Computed values

Q: What does r2SCAN meta-GGA give for a Ru-on-Co substitution in Ni5CoFe6 (P4/mmm, tetragonal) (1 in every 4 substituted)?
A: The average DOS within approximately ±0.4 eV of the Fermi level is 0.732 states/eV per atom, the near-E_F spin polarization is -59.27 %, the total magnetization of the cell is 87.95 μ_B and the largest atomic spin magnetic moment is 2.985 μ_B.

Q: What does AM05 give for Cd substituting for Mg in Mg2Cu3Ge (P63/mmc) (1 in 12)?
A: The average DOS within approximately ±0.4 eV of the Fermi level is 0.214 states/eV per atom.

Q: What does r2SCAN+rVV10 give for Ni7IrGeSi7 (Pm, monoclinic)?
A: The average DOS within approximately ±0.4 eV of the Fermi level is 0.262 states/eV per atom.

Task: estimate the HISS result for a neutral missing Ca atom (next to 2 Ca and 6 In) in In3Ca4 (R-3, rhombohedral) (supercell size: 28 atoms).
Answer: average DOS within approximately ±0.4 eV of the Fermi level 0.402 states/eV per atom